Calculated properties

With vdW-DF-cx, we obtain for Co$_{5}$Pd$_{3}$ in C2/m, No. 12 (-4.5% uniaxial strain along [010], other dimensions held) a density of states within about 0.2 eV of the Fermi energy of 0.977 states/eV per atom, a spin polarisation near the Fermi level of -71.57 % and a maximum spin magnetic moment on a single atom of 1.790 Bohr magnetons.
With DFT (LDA), we obtain for Fe5Pd2PtNi2 in P4mm (on the lattice of Fe5Co2PtNi2) a density of states within about 0.2 eV of the Fermi energy of 1.087 states/eV per atom, a spin polarisation near the Fermi level of -71.07 % and a maximum spin magnetic moment on a single atom of 2.831 Bohr magnetons.